compound	symmetry	functional	result
La4Ti5Te3O24	P1	r2SCAN meta-GGA	electron density-of-states effective mass 7.3 m_0; CB effective density of states at 300 K 5e+20 cm⁻³; gap to the next-higher conduction band 0.05 eV; effective mass of a hole (m*h) 7.9 m_0; m*_DOS,h 8.1 m_0; effective density of states at the valence band edge at 300 K 5.7e+20 cm⁻³
manganese(II) tantalate	Pbcn	r2SCAN+U	electron density-of-states effective mass 5.0 m_0; CB effective density of states at 300 K 2.8e+20 cm⁻³; energy separation to the next conduction band of the same spin 0.00 eV; effective mass of a hole (m*h) 21 m_0; m*_DOS,h 18 m_0; effective density of states at the valence band edge at 300 K 1.9e+21 cm⁻³
AgBiGe₂S₆	C2/c	r2SCAN meta-GGA	electron density-of-states effective mass 1.0 m_0; CB effective density of states at 300 K 2.5e+19 cm⁻³; gap to the next-higher conduction band 0.51 eV; effective mass of a hole (m*h) 0.91 m_0; m*_DOS,h 0.95 m_0; effective density of states at the valence band edge at 300 K 2.3e+19 cm⁻³
Li3NiAl2O6	P-1	r2SCAN+U	electron density-of-states effective mass 10 m_0; CB effective density of states at 300 K 8.4e+20 cm⁻³; energy separation to the next conduction band of the same spin 1.44 eV; effective mass of a hole (m*h) 2.5 m_0; m*_DOS,h 3.6 m_0; effective density of states at the valence band edge at 300 K 1.7e+20 cm⁻³
nitrate of potash-IV	-	r2SCAN meta-GGA	electron density-of-states effective mass 15 m_0; CB effective density of states at 300 K 1.4e+21 cm⁻³; gap to the next-higher conduction band 0.00 eV; effective mass of a hole (m*h) 8.3 m_0; m*_DOS,h 13 m_0; effective density of states at the valence band edge at 300 K 1.2e+21 cm⁻³
Sr₂OSe	P4/nmm	r2SCAN+rVV10	electron density-of-states effective mass 0.51 m_0; CB effective density of states at 300 K 9e+18 cm⁻³; gap to the next-higher conduction band 0.38 eV; effective mass of a hole (m*h) 1.1 m_0; m*_DOS,h 4.5 m_0; effective density of states at the valence band edge at 300 K 2.4e+20 cm⁻³
K₃PmDy₂S₆	C2/m	r2SCAN+rVV10	electron density-of-states effective mass 1.4 m_0; CB effective density of states at 300 K 4.1e+19 cm⁻³; gap to the next-higher conduction band 0.47 eV; effective mass of a hole (m*h) 0.90 m_0; m*_DOS,h 1.7 m_0; effective density of states at the valence band edge at 300 K 5.3e+19 cm⁻³
TlGaPaCl6	P-31c	r2SCAN+rVV10	electron density-of-states effective mass 15 m_0; CB effective density of states at 300 K 1.5e+21 cm⁻³; energy separation to the next conduction band of the same spin 0.00 eV; ΔE from CBM to opposite-spin CBM 0.36 eV; m*_DOS,h 22 m_0; effective density of states at the valence band edge at 300 K 2.6e+21 cm⁻³
Ca₂ZnBiSb	Cmc2₁	r2SCAN+rVV10	electron density-of-states effective mass 0.48 m_0; CB effective density of states at 300 K 8.5e+18 cm⁻³; gap to the next-higher conduction band 1.04 eV; effective mass of a hole (m*h) 0.26 m_0; m*_DOS,h 0.48 m_0; effective density of states at the valence band edge at 300 K 8.4e+18 cm⁻³
Tl₂SeCl₂F₄	I4/mmm	r2SCAN meta-GGA	electron density-of-states effective mass 6.4 m_0; CB effective density of states at 300 K 4e+20 cm⁻³; gap to the next-higher conduction band 1.45 eV; effective mass of a hole (m*h) 2.0 m_0; m*_DOS,h 4.9 m_0; effective density of states at the valence band edge at 300 K 2.7e+20 cm⁻³
ScTiTaO₆	P4₂nm	r2SCAN meta-GGA	electron density-of-states effective mass 7.5 m_0; CB effective density of states at 300 K 5.1e+20 cm⁻³; gap to the next-higher conduction band 0.12 eV; effective mass of a hole (m*h) 2.1 m_0; m*_DOS,h 2.1 m_0; effective density of states at the valence band edge at 300 K 7.7e+19 cm⁻³
K5NpO5	C2	r2SCAN meta-GGA	electron density-of-states effective mass 1.2 m_0; CB effective density of states at 300 K 3.1e+19 cm⁻³; energy separation to the next conduction band of the same spin 0.53 eV; effective mass of a hole (m*h) 9.9 m_0; m*_DOS,h 14 m_0; effective density of states at the valence band edge at 300 K 1.4e+21 cm⁻³
ScCrTaO₆	P4₂nm	r2SCAN+U	electron density-of-states effective mass 6.9 m_0; CB effective density of states at 300 K 4.6e+20 cm⁻³; energy separation to the next conduction band of the same spin 0.00 eV; ΔE from CBM to opposite-spin CBM 1.76 eV; effective mass of a hole (m*h) 2.1 m_0; m*_DOS,h 1.7 m_0
Pb₉O₄Br₁₀	P4/n	r2SCAN+rVV10	electron density-of-states effective mass 1.7 m_0; CB effective density of states at 300 K 5.4e+19 cm⁻³; gap to the next-higher conduction band 0.00 eV; effective mass of a hole (m*h) 3.4 m_0; m*_DOS,h 4.6 m_0; effective density of states at the valence band edge at 300 K 2.4e+20 cm⁻³
Cu₂GaBS₄	I4̄	r2SCAN meta-GGA	electron density-of-states effective mass 0.91 m_0; CB effective density of states at 300 K 2.2e+19 cm⁻³; gap to the next-higher conduction band 0.01 eV; effective mass of a hole (m*h) 1.3 m_0; m*_DOS,h 2.0 m_0; effective density of states at the valence band edge at 300 K 7.3e+19 cm⁻³
Tl₂PtBrCl₅	I4mm	r2SCAN+rVV10	electron density-of-states effective mass 0.65 m_0; CB effective density of states at 300 K 1.3e+19 cm⁻³; gap to the next-higher conduction band 1.02 eV; effective mass of a hole (m*h) 1.7 m_0; m*_DOS,h 14 m_0; effective density of states at the valence band edge at 300 K 1.3e+21 cm⁻³
inverse weberite MnVF₅·2H₂O	-	r2SCAN+U	electron density-of-states effective mass 30 m_0; CB effective density of states at 300 K 4.2e+21 cm⁻³; energy separation to the next conduction band of the same spin 1.23 eV; effective mass of a hole (m*h) 7.5 m_0; m*_DOS,h 15 m_0; effective density of states at the valence band edge at 300 K 1.4e+21 cm⁻³
NaAc(SO₄)₂	P1̄	r2SCAN meta-GGA	electron density-of-states effective mass 0.48 m_0; CB effective density of states at 300 K 8.4e+18 cm⁻³; gap to the next-higher conduction band 0.66 eV; effective mass of a hole (m*h) 6.4 m_0; m*_DOS,h 8.4 m_0; effective density of states at the valence band edge at 300 K 6.1e+20 cm⁻³
CsNaHfF6	P-31c	r2SCAN meta-GGA	electron density-of-states effective mass 0.59 m_0; CB effective density of states at 300 K 1.1e+19 cm⁻³; gap to the next-higher conduction band 0.67 eV; effective mass of a hole (m*h) 6.9 m_0; m*_DOS,h 5.0 m_0; effective density of states at the valence band edge at 300 K 2.8e+20 cm⁻³
C₈H₆N₆NiZn	C2/c	r2SCAN+rVV10	electron density-of-states effective mass 3.1 m_0; CB effective density of states at 300 K 1.3e+20 cm⁻³; gap to the next-higher conduction band 0.00 eV; m*_DOS,h 29 m_0; effective density of states at the valence band edge at 300 K 4e+21 cm⁻³; energy separation ΔE to the next valence band 0.00 eV
LiMnSnS₄	Imma	r2SCAN meta-GGA	electron density-of-states effective mass 0.99 m_0; CB effective density of states at 300 K 2.5e+19 cm⁻³; energy separation to the next conduction band of the same spin 1.02 eV; effective mass of a hole (m*h) 1.3 m_0; m*_DOS,h 3.1 m_0; effective density of states at the valence band edge at 300 K 1.4e+20 cm⁻³
Rb3Tl3PtO8	R-3m	r2SCAN meta-GGA	electron density-of-states effective mass 0.52 m_0; CB effective density of states at 300 K 9.5e+18 cm⁻³; gap to the next-higher conduction band 1.61 eV; effective mass of a hole (m*h) 2.0 m_0; m*_DOS,h 3.3 m_0; effective density of states at the valence band edge at 300 K 1.5e+20 cm⁻³
GdInTe2	R-3m	r2SCAN+rVV10	electron density-of-states effective mass 1.7 m_0; CB effective density of states at 300 K 5.4e+19 cm⁻³; energy separation to the next conduction band of the same spin 0.07 eV; effective mass of a hole (m*h) 0.24 m_0; m*_DOS,h 0.24 m_0; effective density of states at the valence band edge at 300 K 3e+18 cm⁻³
KMnCrSe3	P21/m	r2SCAN meta-GGA	electron density-of-states effective mass 8.3 m_0; CB effective density of states at 300 K 6e+20 cm⁻³; energy separation to the next conduction band of the same spin 0.00 eV; effective mass of a hole (m*h) 0.83 m_0; m*_DOS,h 2.7 m_0; effective density of states at the valence band edge at 300 K 1.1e+20 cm⁻³
RbTlSiTe2S	C2/m	r2SCAN+rVV10	electron density-of-states effective mass 1.6 m_0; CB effective density of states at 300 K 4.9e+19 cm⁻³; gap to the next-higher conduction band 0.43 eV; effective mass of a hole (m*h) 0.69 m_0; m*_DOS,h 4.3 m_0; effective density of states at the valence band edge at 300 K 2.3e+20 cm⁻³
Ta₃Ni₅Sb₅	C2	r2SCAN meta-GGA	electron density-of-states effective mass 1.8 m_0; CB effective density of states at 300 K 6e+19 cm⁻³; gap to the next-higher conduction band 0.09 eV; effective mass of a hole (m*h) 1.2 m_0; m*_DOS,h 2.2 m_0; effective density of states at the valence band edge at 300 K 8.4e+19 cm⁻³
Rb₃Fe₂H₉	P6₃/mmc	r2SCAN meta-GGA	electron density-of-states effective mass 17 m_0; CB effective density of states at 300 K 1.8e+21 cm⁻³; energy separation to the next conduction band of the same spin 0.00 eV; m*_DOS,h 25 m_0; effective density of states at the valence band edge at 300 K 3.2e+21 cm⁻³; separation of the two highest valence bands in the VBM spin channel 0.00 eV
Na2Pu2O7	C2/m	r2SCAN meta-GGA	electron density-of-states effective mass 3.2 m_0; CB effective density of states at 300 K 1.5e+20 cm⁻³; energy separation to the next conduction band of the same spin 0.09 eV; ΔE from CBM to opposite-spin CBM 0.44 eV; effective mass of a hole (m*h) 3.8 m_0; m*_DOS,h 4.0 m_0
LiTlNbCl₆	P3̄1c	r2SCAN+rVV10	electron density-of-states effective mass 2.6 m_0; CB effective density of states at 300 K 1.1e+20 cm⁻³; energy separation to the next conduction band of the same spin 0.04 eV; ΔE from CBM to opposite-spin CBM 0.45 eV; effective mass of a hole (m*h) 12 m_0; m*_DOS,h 9.5 m_0
Cs₂TlCd₂Br₇	I4/mmm	r2SCAN+rVV10	electron density-of-states effective mass 0.47 m_0; CB effective density of states at 300 K 8.1e+18 cm⁻³; gap to the next-higher conduction band 1.35 eV; effective mass of a hole (m*h) 3.3 m_0; m*_DOS,h 7.6 m_0; effective density of states at the valence band edge at 300 K 5.3e+20 cm⁻³
Hg₃SnTe₂F₆	P3̄m1	r2SCAN+rVV10	electron density-of-states effective mass 0.76 m_0; CB effective density of states at 300 K 1.7e+19 cm⁻³; gap to the next-higher conduction band 1.01 eV; effective mass of a hole (m*h) 1.8 m_0; m*_DOS,h 6.5 m_0; effective density of states at the valence band edge at 300 K 4.2e+20 cm⁻³
C₁₅H₉F₃O₂	P2₁	r2SCAN+rVV10	electron density-of-states effective mass 18 m_0; CB effective density of states at 300 K 1.9e+21 cm⁻³; gap to the next-higher conduction band 0.00 eV; effective mass of a hole (m*h) 18 m_0; m*_DOS,h 16 m_0; effective density of states at the valence band edge at 300 K 1.5e+21 cm⁻³